First-principles data

DFT-r2SCAN predicts that tetragonal Au1 In1 Mg2 S4 [I-42m] has an effective hole mass parallel to the ab plane of 1.1 m_e and a m_h* along c of 3.6 m_e.
r²SCAN+rVV10 predicts that monoclinic Hf1 Pm2 Rb2 Te6 [C2/m] has a hole eff. mass (b direction) of 0.30 m_e, an effective mass of holes in the a direction of 0.37 m_e and a hole effective mass perpendicular to the ab plane of 6.7 m_e.
r²SCAN+rVV10 predicts that monoclinic Ba2 Cl7 Gd1 [P2_1/c] has a valence-band hole effective mass at an angle of 4° to the reciprocal axis a* of 7.0 m_e, a hole eff. mass (b direction) of 28 m_e and a hole band mass in a direction inclined at 4° to [001] of 34 m_e.
DFT-r2SCAN gives Sr3In(BO3)3 [R-3] an effective hole mass parallel to the ab plane of 13 m_e and a m_h* along c of 16 m_e.